Computed values

amorphous form of InGaZnO4, O vacancy holding one H (charge 0; as H on metal; the missing O was bonded to 2 In, 1 Ga and 1 Zn; nearest metals Ga at 2.1 Å, In at 2.2 Å, Zn at 2.3 Å, In at 2.3 Å and Zn at 3.3 Å) by HSE06 on r2SCAN geometries (remark: not checked against measurements; a learned potential made the glass; the structure isn't a minimum in HSE06; it may ionize in a larger cell; this form is never the stable one in HSE06) → overall ESR hyperfine broadening from In, Ga and H nuclei (standard deviation σ) 725.7 mT, rms width of the whole ESR spectrum from In, Ga and H hyperfine coupling with the dominant nucleus omitted 12.5 mT, participation ratio (PR) of the spin density as a fraction of a roughly 170-atom cell 0.026